- α-cristobalite SiO<sub>2</sub>(101) with 4.9 Si-CH<sub>3</sub> per nm² and adsorbed CO<sub>2</sub>, 0.61 intact molecules per nm²: RPBE-D3//r2SCAN+rVV10 (remark: not checked against measurements; at best metastable, as a reacted form is lower in r2SCAN+rVV10) adsorption energy (negative if bound) -0.23 eV